DFT results

- OH- and H-passivated Ge(100)-2×1 (one of each per dimer, OH lining one side of the row and H the other), B atom (in BCl2; bonded to 2 Cl, and to O of the surface) of reacted BCl3 (split into BCl2HO (with OH from the slab, with no bond to the surface) and Cl (on Ge)), adsorbed at a surface density of 0.78 × 10¹⁴ per cm²: r2SCAN ΔSCF on r2SCAN+rVV10 geometries (remark: not checked against measurements; other products may be lower) initial-state B 1s chemical shift referenced to B bonded to 3 Cl atoms in the free BCl3 molecule -1.62 eV